Simulation summary

We ran r2SCAN on Eu2Co12P7 in P-6, hexagonal and found that its density of electronic states at εF is 0.41 per eV per atom.
We ran r2SCAN on Zr3AgC in Cmcm (remark: metallic, and in good metals electrons carry most of the heat) and found that its Pugh ratio (K/G) is 2.26, its speed of sound (longitudinal) is 5.39 km s⁻¹, its transverse speed of sound is 2.85 km s⁻¹, its average sound speed v_avg is 3.18 km s⁻¹, its Debye temp. is 359 K and its minimum lattice contribution to the thermal conductivity is 0.89 W/m-K.
When Ca6Pt2Au in Immm, orthorhombic is calculated with r2SCAN, the elastic stiffness C11 is 64.7 GPa, the elastic stiffness C12 is 20.1 GPa, the elastic stiffness C13 is 46.5 GPa, the elastic stiffness C22 is 90.0 GPa, the elastic stiffness C23 is 20.3 GPa and the elastic stiffness C33 is 64.7 GPa.
When SeS2 in C2, monoclinic is calculated with r2SCAN+rVV10, the elastic stiffness C46 is 3.4 GPa.
When Ba2Au3Sn5 in C2/c, monoclinic is calculated with r2SCAN, the nearest-neighbour Au–Sn distance is 2.74 angstrom and the nearest-neighbour Ba–Sn distance is 3.56 angstrom.
We ran r2SCAN on Y3ZnGa3Sn2 in P-62m, hexagonal and found that its Im ε_inter at ħω = 3 eV is 21 and its Im ε_inter at ħω = 5 eV is 5.9.
We ran HSE06 on CsUBr6 in R-3m, rhombohedral and found that its calculated band gap Eg is 2.7 eV.
When Li3Ce2AgSe6 in C2/m, monoclinic is calculated with r2SCAN, the ΔHf is -1.5 eV/atom.
When CrFe8 in I4/mmm is calculated with r2SCAN, the Cr-site Vzz is 2.04 ×10²¹ V/m², the quadrupole asymmetry parameter for chromium is 0.00, the Cr NQCC (absolute value) is 7.40 MHz and the highest nuclear quadrupole resonance frequency of chromium is 3.70 MHz.
We ran r2SCAN on Y2Fe5B4 in Fmmm and found that its nearest-neighbour Fe–B distance is 1.98 angstrom and its nearest-neighbour Y–B distance is 2.77 angstrom.
When AgIr2S4 in Fd-3m is calculated with r2SCAN, the ΔHf is -0.4 eV/atom.
We ran r2SCAN+rVV10 on Ba6IrP2I3 in C2/m, monoclinic and found that its average Bader volume of Ba is 29.6 Å³, its average Bader volume of Ir is 40.2 Å³, its average Bader volume of P is 42.8 Å³ and its average Bader volume of I is 53.3 Å³.
When BaAg5 in P6/mmm, hexagonal is calculated with r2SCAN, the per-atom electron population of the occupied Ba(5p) states is 6.0, the DOS-weighted average of E − EF over occupied Ba 5p states is -14.15 eV, the per-atom electron population of the occupied Ag(4d) states is 9.9 and the DOS-weighted average of E − EF over occupied Ag 4d states is -4.89 eV.
We ran r2SCAN on Ca3Mg4Ge4 in Immm, orthorhombic and found that its elastic stiffness C11 is 108 GPa, its elastic stiffness C12 is 39.9 GPa, its elastic stiffness C13 is 15.1 GPa, its elastic stiffness C22 is 84.4 GPa, its elastic stiffness C23 is 24.5 GPa and its elastic stiffness C33 is 125 GPa.
We ran r2SCAN+rVV10 on Rb3RuCl7 in P4/mbm, tetragonal and found that its net magnetic moment μ is 0.0 μB per atom.
We ran r2SCAN on Ti5Al2Sn in I4/mmm, tetragonal and found that its net magnetic moment μ is 0.0 μB per atom.